First-principles data

| Compound | Symmetry | Case | Theory | Calculated band-gap energy [eV] |
|---|---|---|---|---|
| ordered GeS0.25Se0.5Te0.25 | Pm, monoclinic | +2% biaxial strain parallel to (001) | HSE06@PBE | 1.3 |
| Mg1 O4 Sn1 Zn1 | Imma, orthorhombic | +2.4% biaxial strain parallel to (001) | HSE06@PBE | 2.7 |
| ordered Mg2Hf0.5Ti0.5Se4 | P222_1, orthorhombic | - | PBEsol | 0.6 |
| ordered WTiSi1.5Ge0.5 | Pmm2, orthorhombic | +2% biaxial strain parallel to (010) | PBE | 0.0 |